DFT results

MgHfAuZn (space group F-43m) | PET-OMat-S (machine-learned potential) | B0: 103 GPa
TiAg2In (space group P4mm, #99) | DFT-PBEsol | lowest zone-center optical phonon frequency (negative if imaginary): 84.51 cm⁻¹ | phonon-limited in-plane resistivity ρab at 300 K: 22.88 μΩ cm | phonon-induced electrical resistivity in the c direction at 300 K: 27.50 μΩ cm | λ: 0.420 | average distance an electron travels between collisions at 300 K: 5.943 nm
ZrFeRhGa (space group F-43m, #216), at 6 gigapascals | DFT-PBEsol | mean atomic volume: 14 A^3/atom
SrSc2O4 (space group Ama2) | DFT-HSE06 | effective mass of electrons: 0.53 m_e
CaZr2TeO8 (space group Cmmm, #65), under biaxial strain of -1.5% in the (001) plane | DFT-HSE06 | distance from Te to its farthest first-shell neighbor: 1.938 Å | out-of-plane strain normal to (001): 1.020 %
LaSiAl3 (space group I4mm), on the lattice of LaGaAl3 | DFT-r2SCAN | phonon-limited in-plane resistivity ρab at 300 K: 32.28 μΩ cm | phonon-induced electrical resistivity in the c direction at 300 K: 23.15 μΩ cm | λ: 0.590 | average distance an electron travels between collisions at 300 K: 6.425 nm
GaAl4Sb5 (space group I-4, #82) | DFT (LDA) (remark: doubtful) | effective mass of electrons: 0.29 m_e
MgHgZn2Se4 (space group P-4m2, #115), under biaxial strain of -3% in the (001) plane | DFT-HSE06 | calculated direct band gap: 1.640 eV | strain energy Es: 9.191 meV atom⁻¹ | average in-plane stress (σxx + σyy)/2 (tensile > 0): -1.983 GPa
AgInSiSe4 (space group I-4) | DFT-HSE06 | E_f: -0.5 eV/atom
NaAuTe (space group P63mc) | DFT-PBEsol | G_Hill: 14.02 GPa | polycrystalline Young's modulus (Hill): 36.32 GPa | second-order elastic constant C11: 102.5 GPa | second-order elastic constant C12: 60.62 GPa | second-order elastic constant C13: 6.43 GPa | second-order elastic constant C33: 19.99 GPa
ScO2 (space group C2/m, #12), uniaxial strain ε = +3% along [100] | BLYP | mean atomic volume: 11 A^3/atom
TiNbAl4 (space group F-43m, #216) | DFT-r2SCAN | lowest zone-center optical phonon frequency (negative if imaginary): 129.1 cm⁻¹
MoNiGe (space group P-6m2, #187) | DFT-HSE06 (remark: without LO-TO splitting) | highest-frequency Γ mode without LO–TO splitting: 279 cm⁻¹
Li2Nb2Se3S (space group P3m1, #156) | DFT-HSE06 | calculated direct band gap: 1.508 eV
Ga2Se2Te (space group I41md), +3% biaxial strain in the (100) plane | B1WC | calculated bandgap: 2.3 eV
AuAlSe2 (space group R-3m, #166) | TASK | effective mass of electrons: 0.20 m_e
3R-WS2, at 6 gigapascals | HSE06+D3(BJ) | calculated direct band gap: 2.537 eV; vs lab value: WS2 (3R, R3m) at ambient pressure: smallest direct gap = 2.06 eV (77 K, A exciton transition energy, exciton binding not added)
HfWPtS6 (space group P3m1, #156) | rVV10 | lowest zone-center optical phonon frequency (negative if imaginary): 23.58 cm⁻¹
GeSi2 (space group I-4m2, #119), under biaxial strain of -1% in the (001) plane | DFT-r2SCAN | out-of-plane strain normal to (001): 0.725 %
BaSrAgAuO4 (space group P-1) | DFT-r2SCAN (remark: doubtful) | directional harmonic mean hole mass ⟨1/mh*⟩⁻¹: 1.597 m_e
In2O (space group P63mc, #186) | optB86b-vdW | calculated bandgap: 0.0 eV
Al8P7As (space group P3m1, #156) | PET-OMat-S (machine-learned potential) (remark: without LO-TO splitting) | highest-frequency Γ mode without LO–TO splitting: 462 cm⁻¹
Nb2VMo (space group P4/mmm, #123) | DFT-r2SCAN | average DOS within approximately ±0.2 eV of the Fermi level: 1.184 states/eV per atom | mean Fermi speed: 4.677 10⁵ m/s | free-carrier plasma energy averaged over all directions: 7.551 eV | in-plane Drude plasma frequency: 7.498 eV | intraband plasma energy for polarisation parallel to the c axis: 7.654 eV | mean ρ0 × λ over crystal directions: 5.040 10⁻¹⁶ Ω m²
AuZn2AlTe4 (space group I-42m, #121) | mBJ | effective mass of electrons: 0.14 m_e